First-principles data

The (110) face of Pd3LaSe4 (Pm-3n) was studied in DFT-r2SCAN, where its surface formation energy equals 0.68 J/m2. The (20-1) surface of Rb2Zn3O4 (C2/c) was studied in DFT-r2SCAN, where its surface formation energy equals 0.59 J/m2. The (10-11) face of Ru3Mo (P-6m2) was studied in DFT (LDA), where its surface formation energy equals 3.36 J/m2. Within DFT-r2SCAN, the (100) surface of VPt (P4/mmm) is found to have a surface formation energy of 2.60 J/m2. The (10-1) face of ZnCa5O6 (C2/m) was studied in r2SCAN+rVV10, where its surface formation energy equals 0.90 J/m2. Within DFT-r2SCAN, the (001) surface of CuNb8Mo3O30(O2) (P1) (remark: may be polar) is found to have a surface formation energy of 0.49 J/m2. Within DFT-PBEsol, the (211) face of GaNiHf4 (P4/mcc) (NSP calculation) is found to have a surface formation energy of 1.99 J/m2. The (114) face of Ir2Zr2Ca (I4/mmm) was studied in DFT-r2SCAN, where its surface formation energy equals 1.21 J/m2.